Task: estimate the r2SCAN+rVV10 result for Ba2LaSnSe5 (space group Cmc21).
Answer: shortest Sn–Se bond length 2.56 Å, shortest La–Se bond length 2.88 Å and shortest Ba–Se bond length 3.33 Å

Q: What does DFT (r2SCAN) give for Y₂Pt₃Sn₅ (space group Ibam, No. 72)?
A: The Y 4d partial density of states at the Fermi level per eV per Y atom is 0.47, the Pt 5d partial density of states at the Fermi level per eV per Pt atom is 0.19, the Sn 5s partial density of states at the Fermi level per eV per Sn atom is 0.058 and the Sn 5p partial density of states at the Fermi level per eV per Sn atom is 0.22.